ωB97X-D3(BJ) predicts that the gas-phase ligand exchange Zr(N(CH₃)₂)4 + Si₂H₆ → ZrH(N(CH₃)₂)3 + CH₃N(CH₃)SiH₂SiH₃ has a reacting Zr-N bond length in reactant 1 of 2.05 Å, a Mayer bond order in reactant 1 of the Zr–N bond involved in the reaction of 0.90, a q_Hirshfeld(Zr) in the first reactant of 0.67 e, a R_Si–H (reacting bond in reactant 2) of 1.49 Å, a BO_Mayer(Si–H) of the reacting bond in reactant 2 of 0.95 and a Hirshfeld charge of the reacting Si atom in the second reactant of 0.2 e.